r2SCAN+rVV10 run on Th₃Pt₃Sb₄ in I4̄3d finished: density = 12.13 g/cm³, cohesive energy = 6.13 eV/atom
DFT (r2SCAN) run on YNi₄B₄ in P4₂/nmc finished: density = 6.91 g/cm³, energy above competing phases = 51 meV/atom, cohesive energy = 5.73 eV/atom, states at Fermi level = 0.60 per eV per atom
r2SCAN+rVV10 run on La₂TaReN₆ in R3 finished: density = 9.37 g/cm³, cohesive energy = 6.63 eV/atom
rev-vdW-DF2 run on SnSbAsTe in R3m finished: density = 6.31 g/cm³, energy above competing phases = 28 meV/atom, states at Fermi level = 0.10 per eV per atom
DFT (r2SCAN) run on Cs2BaTe2 in P-3m1 finished: density = 4.30 g/cm³, energy above competing phases = 104 meV/atom, cohesive energy = 3.07 eV/atom
DFT-PBEsol run on Na₈Fe₃S₈ in C2 finished: density = 2.57 g/cm³, states at Fermi level = 0.63 per eV per atom
r2SCAN+rVV10 run on VBr₄ in Cmmm finished: density = 4.44 g/cm³, energy above competing phases = 6 meV/atom, cohesive energy = 3.10 eV/atom
DFT (r2SCAN) run on Mg₂BeN₂ in Ibam finished: density = 3.11 g/cm³, cohesive energy = 4.26 eV/atom
DFT (r2SCAN) run on AcCdInO4 in Pnnm finished: density = 7.91 g/cm³, energy above competing phases = 89 meV/atom, cohesive energy = 4.89 eV/atom
DFT (r2SCAN) run on Zr₃Ni₄Sb₂As₂ in I4̄2m finished: density = 7.22 g/cm³, energy above competing phases = 49 meV/atom, cohesive energy = 4.98 eV/atom
DFT-PBE run on ZrW₃C₄ in P6₃/mmc finished: density = 13.04 g/cm³, energy above competing phases = 50 meV/atom, cohesive energy = 8.13 eV/atom, states at Fermi level = 0.14 per eV per atom
DFT (r2SCAN) run on KVO(BO₃) in P6̄ finished: density = 3.14 g/cm³, energy above competing phases = 105 meV/atom, cohesive energy = 5.78 eV/atom, states at Fermi level = 0.11 per eV per atom
DFT (r2SCAN) run on Y2AgAu in Fm-3m finished: density = 8.59 g/cm³, energy above competing phases = 13 meV/atom, cohesive energy = 4.26 eV/atom, states at Fermi level = 0.55 per eV per atom
DFT (r2SCAN) run on KMoOF2 in P4/mmm finished: density = 4.40 g/cm³, energy above competing phases = 235 meV/atom, cohesive energy = 4.54 eV/atom
DFT-PBE run on K₂Ni₃Se₄ in Fddd finished: density = 4.33 g/cm³, energy above competing phases = -51 meV/atom, cohesive energy = 3.58 eV/atom
DFT (r2SCAN) run on CaMg₂Bi₂ in P3̄m1 finished: density = 5.61 g/cm³, energy above competing phases = -91 meV/atom, cohesive energy = 2.72 eV/atom; vs expt.: density = 5.8 g/cm³ (Al2CaSi2 type, direct density measurement)
DFT (r2SCAN) run on NaSiH₃ in R3m finished: density = 1.24 g/cm³, energy above competing phases = 74 meV/atom, cohesive energy = 2.60 eV/atom
DFT-PBE run on MnCuGe in F4̄3m finished: density = 6.66 g/cm³, energy above competing phases = 186 meV/atom, cohesive energy = 3.61 eV/atom, states at Fermi level = 0.27 per eV per atom
DFT (r2SCAN) run on MnBi in P4/mmm finished: density = 9.45 g/cm³, energy above competing phases = 243 meV/atom, cohesive energy = 2.56 eV/atom, states at Fermi level = 0.52 per eV per atom; vs expt.: MnBi (NiAs type, P63/mmc): density = 9.04 g/cm³
DFT (r2SCAN) run on Zr4Re7Si6 in Im-3m, no spin finished: density = 11.39 g/cm³, cohesive energy = 6.61 eV/atom, states at Fermi level = 0.75 per eV per atom
r2SCAN+rVV10 run on Ba₃La₂As₄ in Cmcm, spin-paired calculation finished: density = 5.61 g/cm³, cohesive energy = 4.49 eV/atom
DFT (r2SCAN) run on W₂Mn₃B₅ in Amm2 finished: density = 10.38 g/cm³, cohesive energy = 6.09 eV/atom, states at Fermi level = 0.281 per eV per atom
DFT (r2SCAN) run on MnCo₄Ni in P6̄ finished: density = 8.71 g/cm³, energy above competing phases = 164 meV/atom, cohesive energy = 4.40 eV/atom, states at Fermi level = 1.21 per eV per atom
DFT-PBE run on Sc3CoNi2Sb3 in I-4m2 finished: density = 6.55 g/cm³, energy above competing phases = -5 meV/atom, cohesive energy = 4.70 eV/atom, states at Fermi level = 0.64 per eV per atom